DFT results

(110) orthorhombic SrAg2 surface in Imma, orthorhombic, 10.3 Å thick layer by PBE+D3(BJ) -> workfunction 3.2 eV
monoclinic SbNbS4 in P2/m, monoclinic, ultrathin sheet, 3-layer slab by LDA -> workfunction 5.8 eV
rock-salt InP in Fm-3m, (001) surface, 10.9 Å film by r2SCAN -> workfunction 4.8 eV; vs measured: InP (zincblende, F-43m): work function 4.7 eV (300 K)
(001) monoclinic Au3Cd2 surface in C2/m, monoclinic, 9.5 Å thick layer by PBEsol -> workfunction 4.5 eV
(100) monoclinic RuNiSi4 surface in C2/m, monoclinic, 6.3 Å thick layer by LDA -> workfunction 5.1 eV
(010) orthorhombic CoFe surface in Cmme, orthorhombic, 7.9 Å thick layer by PBEsol -> workfunction 5.0 eV
NiPt, slab model of the (100) surface, ~9 Å thick ({111} of the parent cubic lattice), outermost Pt replaced by Ru by BLYP -> workfunction 4.6 eV
(110) rock-salt ZrN surface, 6.5 Å thick layer by PBE -> workfunction 3.0 eV; vs measured: ZrN (Fm-3m): work function 3.9 eV
(100) monoclinic AgCu2Al3 surface in C2, monoclinic, 4.5 Å thick layer by PBEsol -> workfunction 4.5 eV
trigonal HgSnSe3 in P3m1, trigonal, ultrathin sheet, 1-layer by PBEsol+D3 (remark: doubtful) -> workfunction 5.9 eV
(001) cubic NbC surface, 11.1 Å thick layer by PBEsol -> workfunction 3.8 eV; vs measured: NbC (Fm-3m): work function 3.8 eV
Ni3Fe, slab model of the (111) surface, thickness t ≈ 8 Å by PBE -> workfunction 5.1 eV